* the reaction RhCl3* → RhCl2* + Cl* on Si-terminated MnP-type RhSi(011) (axes b < a < c): harmonic transition-state theory on RPBE//rev-vdW-DF2 (remark: the barrier may be too low, as DFT didn't follow the whole path; it probably has a faster way to split) log10 of the forward rate constant in s⁻¹ (200 °C) 7.6, log10 of the forward rate constant in s⁻¹ (300 °C) 8.5, log10 of the forward rate constant in s⁻¹ (400 °C) 9.2, log10 of the backward rate constant in s⁻¹ (300 °C, per site at unit coverages) 1.3, log10 of the reaction probability per collision from the gas (300 °C) 0.0
* an isolated pair of neutral Mg and S atoms, lowest electronic state found, classical scattering by the repulsive part of the potential, Mg striking S at rest, by laboratory energy: scalar-relativistic r2SCAN (remark: not checked against measurements) nuclear stopping cross section (at 176 eV) 231 eV Å², nuclear stopping cross section (at 527 eV) 370 eV Å², nuclear stopping cross section (at 1758 eV) 572 eV Å², nuclear stopping cross section (at 5274 eV) 680 eV Å²
* 6-atom Ta cluster on the bare TiN(100) surface, lowest-energy structure found, unreacted with the surface: RPBE (remark: the same calculation in r2SCAN+rVV10 missed its lab check; a larger cell may hold a lower, longer shape; the program warned about an electronic state) energy to detach one atom as an isolated adatom 2.85 eV
* otherwise clean Si(001)-(2×1) with all first-layer atoms being Ge, reaction GeH2* → Ge* + H2(g) (elimination from an adsorbed fragment; the group's H leaves with one of its own H atoms) bridging the two atoms of one dimer (Ge and Ge), A = 2.36 nm² per surface cell: rev-vdW-DF2//r2SCAN+rVV10 (remark: not checked against measurements; the surface rearranged as it relaxed) reaction energy (to the separated products) 0.31 eV, reaction energy (to the adsorbed products, before desorption) 0.23 eV, desorption energy of the gaseous product 0.07 eV
* elementary step Mo(OH)F₄* + * → MoF₄* + OH* on Mo(110): harmonic transition-state theory on RPBE//rev-vdW-DF2 log10 of the forward rate constant in s⁻¹ (200 °C) 12.4, log10 of the forward rate constant in s⁻¹ (300 °C) 12.5, log10 of the forward rate constant in s⁻¹ (400 °C) 12.6, log10 of the backward rate constant in s⁻¹ (300 °C, per site at unit coverages) 7.5
* the reaction SiF* → F* + Si* on Co/Si-terminated CoSi(100): rev-vdW-DF2 (remark: not checked against measurements) reaction energy (each species adsorbed separately) 0.09 eV
* tetragonal (P42/nmc) ZrO2 with Sr on 3.12% of the cation sites and compensating vacancies on 1.56% of the O sites, stress-free, one quasi-random Zr31SrO63 cell: LDA (remark: the same calculation in r2SCAN+rVV10 missed its lab check) energy relative to the polar Pca21 phase 1.7 meV per formula unit
* V substituted at the W position in non-crystalline WN, sample mean, one value per site: r²SCAN (remark: not checked against measurements; a learned potential made the glass) substitution energy (against bulk V and bulk W) -1.45 eV
* a-InGaZnO (In:Ga:Zn = 1:3:2), In atom (bonded to 6 O at 2.08 to 2.28 Å), quenched structure 3, no defects: r²SCAN (remark: such values missed their lab check, which had only other elements; a learned potential made the glass; the sign means little, as η is near 1) quadrupole coupling C_Q of ¹¹⁵In -171 MHz, field-gradient asymmetry η 0.90
* [NbF₅(H₂O)₂](aq) + F⁻(aq) ⇌ [NbF₆]⁻(aq) + 2 H₂O: DLPNO-CCSD(T)/CBS//B3LYP-D4 plus ωB97M-V/SMD solvation with no outer waters (remark: the same calculation in ωB97M-V/SMD missed its lab check; the method's mean absolute error on like measurements is 9.5 log units) log10 of the binding constant at 25 °C 28.2
* gas-phase reaction TiCl4 → TiCl3 + Cl: a collision-limit estimate on r2SCAN-D4//PBE0-D3(BJ) with Lindemann falloff (remark: not checked against measurements) log10 of an upper bound on the rate constant in s⁻¹ (300 °C, in 100 Pa of N2) -20.2
* a-HfO₂ (6.7 OH/nm²), inhibitor layer of trimethoxy(phenyl)silane (bound by SiPh(OMe)3 + H* → SiC8H11O2* + CH4O), A = 1.19 nm² per cell: HSE06-D3(BJ)//r2SCAN+rVV10 (remark: r2SCAN+rVV10 missed its lab check on layers' densities and losses; one patch of a glass that a learned potential made; sensitive to the site) reaction energy per added molecule (from 0 to 0.8 per nm²) -1.45 eV, reaction energy per added molecule (from 0.8 to 1.7 per nm²) -1.23 eV, reaction energy per added molecule (from 1.7 to 2.5 per nm²) -0.64 eV, reaction energy per added molecule (from 2.5 to 3.3 per nm²) 0.69 eV
* the gas-phase ion-pair formation e⁻ + Ge(SH) → Ge⁺ + SH⁻ + e⁻: B2GP-PLYP-D3(BJ)//ωB97X-D3(BJ) (remark: not checked against measurements) thermochemical threshold energy at 0 K 8.86 eV
* hydroxylated α-Al₂O₃(0001) slab carrying 15.3 bridging OH groups per square nanometer of surface, O atom (in CH3O3S, which has no bond to the surface; bonded to S; accepting an H bond from O; one of 2 alike) of reacted MeSO3H (split into CH3O3S (with no bond to the surface) and H (on O)), coverage = 0.73/nm2: PBEsol ΔSCF on r2SCAN+rVV10 geometries (remark: not checked against measurements; other products may be lower) core-level O 1s binding-energy shift (relative to O bonded to S in gaseous MeSO3H) -2.60 eV
* Ga3≡N• dangling bond near the Si₃N₄/polar GaN interfaces, 0.9 Å into the GaN from interface 2, the N face, (000-1), of GaN against Si3N4, total charge 0, reaction: N• + H2 → N-H + H: r2SCAN + harmonic transition-state theory (remark: one path at one site in one model; the released atom ends up bonded, not free; an end point may not be fully relaxed; only H's modes are counted; no tunnelling; not checked against measurements) kinetic isotope effect on the forward rate, hydrogen over deuterium (at 125 °C) 2.7, kinetic isotope effect on the forward rate, hydrogen over deuterium (at 400 °C) 2.2, kinetic isotope effect on the reverse rate, hydrogen over deuterium (at 125 °C) 4.3, kinetic isotope effect on the reverse rate, hydrogen over deuterium (at 400 °C) 2.3
* gas-phase reaction [BCl2(OMe)]2 → 2 BCl2(OMe): r2SCAN-D4//PBE0-D3(BJ) (remark: not checked against measurements) dissociation enthalpy at 298 K 28.3 kJ/mol